Simulation summary

Q: What does r2SCAN meta-GGA give for FeNiHf2O6 (R3, no. 146) (remark: doubtful: the run may have ended in a false, metastable or unconverged electronic or spin state)?
A: The reflectance at 589 nm is 13.77 %, the refractive index at 589 nm is 2.176, the extinction coefficient at 589 nm is 0.084 and the refractive index at 193 nm is 2.307.

Task: estimate the DFT (PBEsol) result for SrSbAsO6 (P312, no. 149).
Answer: calculated smallest direct gap 3.284 eV

Task: estimate the MACE-MPA-0 (machine-learned potential) result for YSc2GaC (P4/mmm) (on the lattice of YSc2AlC).
Answer: bulk modulus 90 GPa

Task: estimate the DFT (PBEsol) result for TiTaFeNi (F-43m, no. 216).
Answer: density of states within about 0.2 eV of the Fermi level 1.046 states/eV per atom, mean Fermi velocity 3.130 10⁵ m/s, spin polarisation near the Fermi level 14.51 %, shear modulus (Hill average) 31.97 GPa, Young's modulus (Hill average) 91.27 GPa and elastic constant C11 225.7 GPa

Task: estimate the BEEF-vdW result for ordered FeAl1.5Ga0.5 (Fd-3m, no. 227).
Answer: density of states within about 0.4 eV of the Fermi level 0.726 states/eV per atom

Task: estimate the PBEsol+DMFT result for HfPtNi4 (F-43m, no. 216) (applied [001]–[110] shear of +2.25%).
Answer: largest lasting moment of a d shell in the paramagnet 0.147 μB, largest instantaneous moment of a d shell 1.028 μB and mass enhancement of the quasiparticles 1.539

Q: What does SevenNet-l3i5 (machine-learned potential) give for CdHfF6 (P-3)?
A: The formation energy is -3.13 eV per atom.

Q: What does OFR2 give for MgSc2Ir (P4/mmm)?
A: The density of states within about 0.2 eV of the Fermi level is 0.578 states/eV per atom and the mean Fermi velocity is 3.998 10⁵ m/s.

Task: estimate the r2SCAN meta-GGA result for wurtzite-stannite Cu2ZnSiSe4.
Answer: volume 21.1 Å³ per atom

Q: What does PET-MAD-S 1.6 (machine-learned potential) give for Pt5CuP (P4/mmm, no. 123)?
A: The formation energy is -0.30 eV per atom.

Q: What does MACE-MPA-0 (machine-learned potential) give for RbInI4O12 (C2, no. 5) (remark: without LO-TO splitting)?
A: The highest zone-center phonon frequency is 777 cm⁻¹.

Q: What does r2SCAN+D3(BJ) give for BaCu2Bi4 (Cmmm, no. 65) (+1.6% biaxial strain parallel to (010))?
A: The longest distance from Cu to its first shell of neighbours is 2.560 Å and the strain normal to the (010) plane is -1.549 %.

Q: What does DFT (PBEsol) give for SrPdGa (P-62m)?
A: The density of states within about 0.2 eV of the Fermi level is 0.543 states/eV per atom, the shear modulus (Hill average) is 22.47 GPa, the Young's modulus (Hill average) is 60.30 GPa, the elastic constant C11 is 79.61 GPa, the elastic constant C12 is 48.33 GPa and the elastic constant C13 is 55.20 GPa.

Q: What does DFT-LDA give for Ge2TeSe6 (C2/m, no. 12) (in the Sn2TeSe6 lattice)?
A: The density of states within about 0.2 eV of the Fermi level is 0.162 states/eV per atom.

Task: estimate the HSE06+D3 result for 4H-SnS2 (-1% strain applied along the [11-20] axis).
Answer: volume 23.3 Å³ per atom

Q: What does BEEF-vdW give for CdZn4Se4Te (R3m, no. 160) ((0001) in-plane biaxial strain of +2%, no out-of-plane cell relaxation)?
A: The energy relative to the unstrained cell is 6.017 meV/atom and the mean in-plane stress, positive in tension is 1.934 GPa.

Task: estimate the DFT (PBEsol) result for Rb2MgH4 (I4/mmm) (on the lattice of Cs2MgH4).
Answer: calculated band gap 2.96 eV

Task: estimate the SevenNet-l3i5 (machine-learned potential) result for CrNbCN (P4/mmm) (+2.4% biaxial strain in the (001) plane, other dimensions held).
Answer: energy relative to the unstrained cell 24.55 meV/atom and mean in-plane stress, positive in tension 15.10 GPa

Task: estimate the HSE06+BSE result for C9H8BrNO (P-1).
Answer: binding energy of the lowest direct exciton 2.310 eV and energy of the lowest bright exciton 3.223 eV

Q: What does PET-OMAD-S (machine-learned potential) give for Ga5AlN4P2 (R3, no. 146)?
A: The volume is 13.8 Å³ per atom.

Task: estimate the DFT (PBEsol) result for Hf3RhCo2Al3 (P-62m).
Answer: formation energy -0.65 eV per atom

Task: estimate the r2SCAN+D4 result for C3H5NS2 (P-1, no. 2).
Answer: calculated smallest direct gap 3.100 eV

Q: What does r2SCAN+D3(BJ) give for C14H10N2 (P21/c, no. 14) (external pressure of 0.5 GPa)?
A: The calculated band gap is 2.70 eV.

Task: estimate the MACE-MPA-0 (machine-learned potential) result for MoWPt6Ge8 (R3, no. 146).
Answer: elastic constant C44 34.94 GPa, Poisson's ratio (Hill average) 0.434, longitudinal speed of sound in a polycrystal 3.265 km/s, transverse speed of sound in a polycrystal 1.115 km/s and elastic Debye temperature 150.5 K